Simulation summary

We ran r2SCAN meta-GGA on rhombohedral Sc₂GeS (0001) (space group R-3m) (terminated by half a layer of S over Sc) and found that its work function is 4.66 eV.
When the (110) surface plane of kravtsovite (PdAg₂S) (terminated by Ag over S, Ag and 2 Pd) is calculated with r2SCAN meta-GGA, the work function is 4.17 eV.
We ran r2SCAN meta-GGA on the (101) surface of YCu4Al8 (space group I4/mmm) (ending in Al over Cu2Al2) and found that its work function is 4.32 eV.
When tetragonal VRh (001) (space group P4/mmm) (terminated by Rh over V) is calculated with r2SCAN meta-GGA, the work function is 4.46 eV.
When tetragonal ScGeSe (102) (space group P4/nmm) (terminated by Sc over Ge) is calculated with r2SCAN meta-GGA, the work function is 4.29 eV.
When the (10-11) surface of ZrCo3B2 (space group R-3m) (ending in half a plane of Co over 2 B) is calculated with r2SCAN meta-GGA, the work function is 4.57 eV.
When tetragonal Ca₂Rh₄ZnGa₃ (101) (space group P-4m2) (terminated by 1.5 Ca (out of 2 Ca) over RhGa) is calculated with r2SCAN meta-GGA, the work function is 2.96 eV.
When the (011) surface of CaNiPt (space group Imma) (ending in half a plane of Pt over Ca) is calculated with r2SCAN meta-GGA, the work function is 2.91 eV.
We ran r2SCAN meta-GGA on the (10-11) surface of CaCu5 (space group P6/mmm) (ending in CaCu2 over Cu) and found that its work function is 3.15 eV.
We ran r2SCAN meta-GGA on tetragonal Ca₅Ge₃ (101) (space group I4/mcm) (terminated by Ca over Ca and Ge) and found that its work function is 2.62 eV.
We ran r²SCAN+rVV10 on monoclinic Ba₃Ge₂N₂ (20-1) (space group P2₁/m) (terminated by Ba over Ba and BaGeN) and found that its work function is 2.57 eV.
We ran r2SCAN meta-GGA on the (010) surface of SrLaZn10 (space group Pmmm) (ending in SrZn3 over 2 Zn) and found that its work function is 3.13 eV.
When monoclinic MgTi₅O₁₀ (001) (space group P2₁/m) (terminated by 2 O over MgO) is calculated with r2SCAN meta-GGA, the work function is 3.26 eV.
We ran r2SCAN meta-GGA on tetragonal Ti₅Te₄ (310) (space group I4/m) (terminated by Te over Ti, Te and Ti) and found that its work function is 4.03 eV.
We ran r2SCAN meta-GGA on trigonal LaScRh₂Ga₂ (0001) (space group P-3m1) (terminated by Ga over Rh) and found that its work function is 4.82 eV.
We ran r2SCAN meta-GGA on tetragonal ordered CaPt₂Ga₁.₅Al₀.₅ (101) (space group P-4m2) (terminated by 2 Ca over PtAl) and found that its work function is 2.57 eV.
We ran r2SCAN meta-GGA on the (001) surface of Fe3Al2Si4 (space group Cmcm) (ending in Al over Fe) and found that its work function is 3.94 eV.
We ran r2SCAN meta-GGA on hexagonal CeNiAs (0001) (space group P-6m2) (terminated by NiAs over Ce) and found that its work function is 5.09 eV.
When hexagonal YScZn₂Sn₂ (0001) (space group P6₃/mmc) (terminated by half a layer of Y over Sn) is calculated with r2SCAN meta-GGA, the work function is 2.19 eV.
We ran r2SCAN meta-GGA on CsCl-type LuCd (111) (space group Pm-3m) (terminated by Lu over Cd) and found that its work function is 2.73 eV.
We ran r2SCAN meta-GGA on the (10-10) surface of Ni6ZnAl8 (space group R-3) (ending in Ni6ZnAl8 over Ni6ZnAl8) and found that its work function is 4.76 eV.
When the (10-11) surface of NaVS2 (space group R3m) (ending in S over Na and V) is calculated with r2SCAN meta-GGA, the work function is 4.29 eV.
When hexagonal Mg₃RuPd₂Sn₃ (11-20) (space group P-62m) (terminated by Sn over 2 Mg) is calculated with r2SCAN meta-GGA, the work function is 4.02 eV.
We ran r2SCAN meta-GGA on cubic Ni₂AlO₄ (110) (space group Fd-3m) (terminated by NiO₂ over NiAlO₂) and found that its work function is 5.90 eV.